Computed values

cubic NbCo4Ni (#216), neutral Ni on the Co site, 24-atom supercell, referenced to the pure elements
functional: r²SCAN
E_form: -0.08 eV

triclinic VS2N3Cl2 (#2), neutral missing N atom (next to 1 S and 1 V), 32-atom supercell, referenced to the pure elements
functional: PET-OMat-S+D3(BJ) (machine-learned potential)
E_form: -0.12 eV

trigonal HfV8W3 (#156), neutral missing W atom (next to 3 Hf, 12 V and 1 W), 36-atom supercell, referenced to the pure elements
functional: HSE
remark: doubtful: it includes the strain energy of another functional's geometry
E_form: 6.70 eV

rhombohedral Ga3Al4P6As (#160), neutral missing Ga atom (next to 3 As and 1 P), 56-atom supercell, referenced to the pure elements
functional: r²SCAN
remark: doubtful
E_form: 3.71 eV

tetragonal CaMg2Pd9 (#123), neutral missing Pd atom (site 2 of 4), 24-atom supercell, referenced to the pure elements
functional: r²SCAN
E_form: 1.25 eV

lenaite (AgFeS2), neutral S on the Ag site, 40-atom supercell, referenced to the pure elements
functional: MACE-MPA-0 (machine-learned potential)
E_form: 0.65 eV

HfZrPtTe6 (P3m1), neutral Te vacancy (site 5 of 6), 36-atom cell, from the pure elements
functional: rVV10
E_form: 1.58 eV

trigonal Ge3Si2C (#156), neutral missing Ge atom (next to 3 Ge and 1 Si), 24-atom supercell, referenced to the pure elements
functional: PET-OMAD-S (machine-learned potential)
E_form: 0.95 eV

tetragonal ScPd14Au (#123), neutral missing Pd atom (site 3 of 5), 32-atom supercell, referenced to the pure elements
functional: r2SCAN+SOC
remark: doubtful: it includes the strain energy of another functional's geometry
E_form: 1.51 eV

rhombohedral ordered Si0.5Ge0.5 (#146), neutral missing Ge atom (next to 2 Ge and 2 Si), Ge-rich environment, 32 atoms per supercell
functional: GAM
remark: doubtful: it includes the strain energy of another functional's geometry
E_form: 1.50 eV

triclinic Pb5Sn2Se7 (#2), neutral missing Se atom (next to 5 Pb and 1 Sn), 28-atom supercell, referenced to the pure elements
functional: r²SCAN
remark: doubtful: it includes the strain energy of another functional's geometry
E_form: 2.31 eV

CdZn5S3Se3 (Cm), neutral Se vacancy (site 2 of 3), 36-atom cell, from the pure elements
functional: r2SCAN+D4
E_form: 4.11 eV

trigonal Sc3Ir2NiSn3 (#157), neutral missing Sn atom, 27-atom supercell, referenced to the pure elements
functional: LAK
remark: doubtful: it includes the strain energy of another functional's geometry
E_form: 2.23 eV

tetragonal Ba4Zn4N (#139), neutral missing N atom, 36-atom supercell, referenced to the pure elements
functional: HSE
remark: doubtful: it includes the strain energy of another functional's geometry
E_form: 0.84 eV

michenerite (PdBiTe), neutral interstitial H, 24-atom supercell, referenced to the pure elements
functional: SCAN+rVV10
remark: doubtful: it includes the strain energy of another functional's geometry
E_form: 0.60 eV

triclinic InAl5As6 (#1), neutral Al on the As site (site 3 of 3), 36-atom supercell, referenced to the pure elements
functional: r²SCAN
E_form: 3.87 eV

monoclinic Ti5Ir6Zn (#12), neutral Zn on the Ir site (next to 4 Ir, 6 Ti and 2 Zn), 24-atom supercell, referenced to the pure elements
functional: optPBE-vdW
remark: doubtful: it includes the strain energy of another functional's geometry
E_form: 1.40 eV

triclinic SnGe13 (#1), neutral native Sn interstitial, Sn-rich environment, 28 atoms per supercell
functional: r²SCAN
remark: doubtful: a label or description may not fit the structure that was computed
E_form: 4.19 eV

trigonal Zr5Sb3S (#162), neutral missing S atom, 54-atom supercell, referenced to the pure elements
functional: GGA-PBEsol
E_form: 2.53 eV

Ca2Ir4Ga3Al (P-4m2), neutral Ca vacancy, 30-atom cell, from the pure elements
functional: optB88-vdW
remark: doubtful: it includes the strain energy of another functional's geometry
E_form: 3.96 eV

tetragonal FePtNi (#99), neutral Fe on the Pt site (next to 5 Ni and 8 Pt), 24-atom supercell, referenced to the pure elements
functional: r²SCAN
E_form: -0.31 eV

orthorhombic Au5Ag6Sn (#71), neutral Au on the Ag site (next to 4 Ag, 6 Au and 2 Sn), 36-atom supercell, referenced to the pure elements
functional: PET-OMat-S (machine-learned potential)
E_form: 0.01 eV

orthorhombic TiMo2Ge6 (#21), neutral missing Mo atom, 36-atom supercell, referenced to the pure elements
functional: DFT-LDA
remark: doubtful: it includes the strain energy of another functional's geometry
E_form: 1.94 eV

hexagonal VMoIr6 (#187), neutral missing Ir atom (site 1 of 2), 24-atom supercell, referenced to the pure elements
functional: r²SCAN
E_form: 2.73 eV